{"formula": "InAl2P3", "sg": "R3, no. 146", "case": "Pb_{Al} (site 1 of 2), 1 out of 16", "xc": "MS-B86bl", "total magnetic moment per cell [Bohr magnetons]": 0.997, "max. atomic spin moment ms [Bohr magnetons]": 0.128}